LuF3 [P-3c1], +3.6% uniaxial strain along [0001], other dimensions held by PBEsol -> longitudinal stress in uniaxial tension (+) or compression (−) 8.298 GPa
SiO₂ [P6₄22, hexagonal], uniaxial strain ∥ [11̄00]: +3% by r2SCAN -> longitudinal stress in uniaxial tension (+) or compression (−) 4.187 GPa
WSnO₅ [Pm, monoclinic], uniaxial [001] strain of +3.6%, laterally clamped by PBEsol -> longitudinal stress in uniaxial tension (+) or compression (−) 5.571 GPa
BiSb [P2₁/m, monoclinic], uniaxial strain ∥ [001]: -2% by PBE -> longitudinal stress in uniaxial tension (+) or compression (−) -1.589 GPa
epsilon-FeSi, uniaxial strain ∥ [001]: -3% by PBEsol (remark: doubtful) -> longitudinal stress in uniaxial tension (+) or compression (−) -11.69 GPa
NbHfSi₂O₈ [P2, monoclinic], uniaxial [100] strain of -3.6%, laterally clamped by PBE -> longitudinal stress in uniaxial tension (+) or compression (−) -7.919 GPa
Al₂YLaO₆ [R32, rhombohedral], uniaxial strain ∥ [112̄0]: +1.2% by r2SCAN+D3(BJ) -> longitudinal stress in uniaxial tension (+) or compression (−) 4.166 GPa
GeSiO₄ [I4̄, tetragonal], uniaxial strain ∥ [001]: +2% by rigid-ion Morse (force field) (remark: doubtful) -> longitudinal stress in uniaxial tension (+) or compression (−) 1.307 GPa
Cu₃Zn₂Ca [Cmmm, orthorhombic], uniaxial [100] strain of +3%, laterally clamped by r2SCAN -> longitudinal stress in uniaxial tension (+) or compression (−) 3.188 GPa
GaN, uniaxial [11̄00] strain of +2%, laterally clamped by WC (remark: doubtful) -> longitudinal stress in uniaxial tension (+) or compression (−) 6.312 GPa
RbC8 [Fddd], +2.4% uniaxial strain along [010], other dimensions held by r2SCAN -> longitudinal stress in uniaxial tension (+) or compression (−) 13.60 GPa
In₂GaSb₂Bi [Imm2, orthorhombic], uniaxial strain ∥ [001]: -3% by LDA -> longitudinal stress in uniaxial tension (+) or compression (−) -1.066 GPa